Calculated properties

Task: estimate the r2SCAN+rVV10 result for cubic RuAl(100)/orthorhombic LaOS(201).
Answer: shortest nearest-neighbor distance across the interface 2.06 angstrom and interface dipole barrier 1.60 eV

Q: What does r2SCAN+rVV10 with HSE06 band edges give for Fm-3m Pt(111) on I41/a CaWO4(101) (remark: this method failed a lab check: a barrier's change between two metals on one substrate)?
A: The Ec − EF at the interface is 2.63 eV and the EF − Ev at the interface is 2.95 eV.

Q: What does r2SCAN+rVV10 with HSE06 band edges give for cubic MgS(100) deposited on monoclinic Ga2O3(100)?
A: The VBM of MgS relative to Ga2O3 is 1.99 eV and the CBM of MgS relative to Ga2O3 is 1.66 eV.

Q: What does r2SCAN give for the (01-4) surface plane of Cu-Ag compound Cu13Ag7 [P1]?
A: The γ_surf is 1.22 J/m^2.

Task: estimate the r2SCAN+rVV10 with HSE06 band edges result for the CaFI/MoSTe vdW heterojunction.
Answer: CBM of CaFI relative to MoSTe 1.45 eV

Task: estimate the r2SCAN+rVV10 result for F-43m ZnS(110) on Fm-3m CaF2(110).
Answer: work of separation 0.802 J/m^2, shortest nearest-neighbor distance across the interface 2.08 angstrom and interface dipole barrier 1.96 eV

Q: What does r2SCAN+rVV10 with HSE06 band edges give for cubic ZnS(110) deposited on cubic Y2O3(110)?
A: The VBM of ZnS relative to Y2O3 is 1.67 eV and the CBM of ZnS relative to Y2O3 is -0.606 eV.

Task: estimate the r2SCAN+rVV10 result for monolayer PdS2 in contact with TaSe2.
Answer: ideal work of separation (unrelaxed) 0.286 J/m^2, interlayer distance 3.17 angstrom, contact work function 5.60 eV and vacuum level shift on adding the 2D layer -0.159 eV